Calculated properties

Crystal & Symmetry & System & Method & Remark & Closest nitrogen–scandium distance, charge state -3 [angstrom] \\
\hline
cubic scandium oxide & Ia-3 & Nᵢ & DD-RSH-CAM & the guest may have taken a host atom's site & 1.99 \\